HSE06 gives Mn_Nb (3-fold site) in hexagonal perovskite Nb4Ba5O15 (1 in 4) (remark: doubtful: the run may have ended in a false, metastable or unconverged electronic or spin state) a substitution energy E_sub of 7.23 eV. PBEsol+D3(BJ) gives Te_As⁰ in In2CuAsTe2 [I-4m2] (30-atom cell, from the pure elements) (remark: doubtful: it includes the strain energy of another functional's geometry) a formation energy E_f of 0.31 eV. r2SCAN+D3(BJ) gives Te_I (site 2 of 3) in Zr2I5Cl [Amm2] (20% Te) a lattice parameter along the a axis of 6.625 angstrom, a unit-cell parameter b of 12.69 angstrom, a cell length c of 7.065 angstrom, a doped-site bond distance d_avg, averaged over the 2 nearest neighbours of 2.782 angstrom and an atomic volume change ΔΩ/Ω0 of -1.476 %. HISS predicts that Vac_Ga⁰ (site 2 of 4) in Ga9TiSc2 [P4/mmm] (24-atom cell) has a D(E) averaged from about 0.4 eV below to about 0.4 eV above EF of 0.278 states/eV per atom. PET-OMAD-S (machine-learned potential) predicts that the (001) surface plane of ZrScGe [P4/nmm] (15.0 Å film) has a surface energy σ of 0.95 J/m2. PBEsol predicts that Zr2MnIn2S6 [C2/m] (remark: not the ground state; doubtful: the moment doesn't fit the electron count, so bands are partly filled on this k-mesh) has a maximum spin magnetic moment on a single atom of 4.105 Bohr magnetons. r2SCAN+SOC predicts that F_Cl (4-fold site) in BeRbCl3 [C2/m] (1 in 18) (remark: doubtful: it includes the strain energy of another functional's geometry) has a substitution energy E_sub of -2.08 eV. HSE12s predicts that Br_Cl in a sheet of HfLi2Cl6 (1 in 24) has an IP of 8.92 eV. r2SCAN+D3(BJ) gives Se_O (next to 2 Ta) in Nb4TaSr2O9 [P4/mmm] (1 in 18) a substitution energy E_sub of 4.27 eV. r2SCAN predicts that Ru_Ga in chalcopyrite GaAgSe2 [I-42d] (1 in 10) has a substitution energy E_sub of 2.84 eV. r2SCAN predicts that Vac_Al⁰ (site 3 of 4) in Al4N3P [P3m1] (32-atom cell) has a D(E) averaged from about 0.4 eV below to about 0.4 eV above EF of 0.196 states/eV per atom. r2SCAN gives Ga3AlNi2Y2 [Cm] a ΔHf of -0.70 eV per atom. HSE06 gives the (10-10) surface plane of Ni2CoRu [R-3m] (6.6 Å film) a calculated energy band gap of 0.00 eV. LDA predicts that PtSSe [R-3m] (remark: doubtful: it includes the strain energy of another functional's geometry) has a ΔHf of -0.44 eV per atom. PBEsol predicts that the (10-10) surface plane of ZnCoLa [P-62m] (6.1 Å film) has a surface energy σ of 1.26 J/m2. SOGGA gives ScY4Se7 [Cm] a D(E) averaged from about 0.4 eV below to about 0.4 eV above EF of 0.245 states/eV per atom.